Calculations on cuprite (dicopper oxide) (+1.5% uniaxial strain parallel to [001]) with rigid-ion Morse (force field) yield an E(ε) − E(0) of -0.112 meV/atom and a stress along the uniaxial loading direction (positive for tension) of -0.187 GPa. Calculations on rock-salt ScAs in Fm-3m with DFT (PBE) yield a density of states within about 0.2 eV of the Fermi energy of 0.137 states/eV per atom, a Drude plasma energy ħω_p averaged over directions of 2.887 eV and a (ρλ)_avg over directions of 41.93 10⁻¹⁶ Ω m². Calculations on beta1-trinickel silicide (-0.8% uniaxial strain parallel to [111]) with PET-MAD-S 1.6 (machine-learned potential) (remark: without LO-TO splitting) yield a highest-frequency Γ mode without LO–TO splitting of 332 1/cm. With DFT (PBEsol), we obtain for dolomite-type MgB2SnO6 an elastic tensor component C33 of 189.3 GPa, an elastic tensor component C44 of 68.78 GPa, a Poisson's ratio from the Hill-averaged bulk and shear moduli of 0.259, an isotropic aggregate VP of 7.595 km s⁻¹, a transverse elastic wave velocity in the polycrystal of 4.330 km s⁻¹ and a Debye characteristic temperature from elastic data of 673.7 K.